Computed values

(100)-oriented Y2Sc2CSb2 surface (I4/mmm), film thickness 6.7 Å by PBEsol => work function φ 3.39 eV
(110)-oriented VAu3 surface (P4/nmm), film thickness 11.0 Å by PBEsol => work function φ 4.97 eV
CaIr4Si2 (P42/mnm), (001) surface, 5.7 Å film by PBEsol => work function φ 4.66 eV
(10-10)-oriented Zr3Ti3SiAs2 surface (P-62m), film thickness 17.9 Å by r²SCAN => work function φ 3.64 eV
(100)-oriented Y2Al3Si2 surface (C2/m), film thickness 19.8 Å by HISS => work function φ 3.69 eV
(010)-oriented Pt3S2Se2Te2 surface (Cm), film thickness 7.7 Å by SG4 => work function φ 4.97 eV
Hf2Si (I4/mcm), (100) surface, 9.8 Å film by PBEsol => work function φ 3.09 eV
(10-11)-oriented Pd4Ag surface (R-3m), film thickness 9.5 Å by BEEF-vdW => work function φ 5.08 eV
(100)-oriented Mo3Al8 surface (C2/m), film thickness 13.5 Å by r²SCAN+SOC => work function φ 4.08 eV
(010)-oriented Nb2Ni2GeSi surface (Pmc21), film thickness 21.3 Å by r²SCAN => work function φ 4.15 eV
(100)-oriented LiCe2O3H surface (Immm), film thickness 5.2 Å by PBEsol => work function φ 2.47 eV
Ge3C, (11-20)-cut slab, ≈7-Å-thick layer, film plane {110} in the underlying cubic frame, outermost Ge exchanged for Si by r²SCAN => work function φ 4.71 eV
(100)-oriented U2SbN2 surface (I4/mmm), film thickness 3.8 Å by PBEsol => work function φ 4.13 eV
(001)-oriented YAuSi surface (Pnma), film thickness 15.4 Å by HSE06 => work function φ 3.05 eV
TiCoNiCu, (110) film, about 8 Å thick, with Mo for the outermost Cu by HISS => work function φ 4.29 eV
(11-20)-oriented V4AuAlC2 surface (P-6m2), film thickness 4.3 Å by LDA => work function φ 4.52 eV
HfN (P63/mmc), (10-10) surface, 13.5 Å film by PBEsol => work function φ 3.80 eV; vs measured: HfN (Fm-3m): work function 3.7 eV
(001)-oriented Ti3Cu2Al4 surface (C2/m), film thickness 20.3 Å by HSE06 => work function φ 4.22 eV
MgNi2Cu3 (R-3m), (0001) surface, 6.3 Å film by r²SCAN => work function φ 4.35 eV
(100)-oriented TaRuCu2 surface (I4/mmm), film thickness 5.4 Å by PBEsol => work function φ 4.65 eV
(010)-oriented Ba5Bi2O2 surface (C2/m), film thickness 8.3 Å by N12 => work function φ 2.11 eV
Hf3TaNb2C6 (C2/m), (010) surface, 9.6 Å film by r²SCAN => work function φ 3.56 eV
(110)-oriented Y2ZrAs3 surface (I4/mmm), film thickness 11.2 Å by r²SCAN+SOC => work function φ 3.50 eV
RhCu5 (R32), (10-10) surface, 7.6 Å film by PBEsol => work function φ 4.61 eV